- Mo3Se2S4, sheet: AM05 (remark: doubtful: it includes the strain energy of another functional's geometry) E_form -0.85 eV/atom